First-principles data

## Ga3PAsSb in P1, neutral Cu interstitial, 24-atom cell
HSE06 hybrid DFT results
calculated electronic gap between occupied and empty levels: 0.000 eV

## Ba3NiO4 in R-3c, Cu substituting for Ni, 1 in 4
HSE06 hybrid DFT results
calculated electronic gap between occupied and empty levels: 2.074 eV
total magnetization of the cell: 7 μB
maximum site-projected spin moment: 1.518 μB

## stannite CCdTS, Ga_Sn center, 1 in 4
DFT (PBEsol) results
calculated electronic gap between occupied and empty levels: 0.000 eV

## BSeS in P-1, neutral Liᵢ center, 36-atom cell
PBEsol+D3(BJ) results
calculated electronic gap between occupied and empty levels: 0.398 eV

## tetragonal LaVO4 in I41/amd, Pd substituting for V, 1 in 6
HSE06 hybrid DFT results
calculated electronic gap between occupied and empty levels: 2.112 eV
total magnetization of the cell: 1 μB
maximum site-projected spin moment: 0.323 μB

## Hg7Se2Te5 in Cm, P substituting for Se (site 1 of 2), 1 in 6
HSE06 hybrid DFT results
calculated electronic gap between occupied and empty levels: 0.000 eV

## Sn₃PtS₄Se₄ in P3m1, Al_Sn center (site 1 of 3), 1 in 9
HSE06 hybrid DFT results
calculated electronic gap between occupied and empty levels: 0.000 eV

## Cs2MnSe2 in Ibam, P substituting for Se, 1 in 12
r²SCAN50 results
remark: not the ground state
calculated electronic gap between occupied and empty levels: 3.740 eV
total magnetization of the cell: 29 μB
maximum site-projected spin moment: 4.605 μB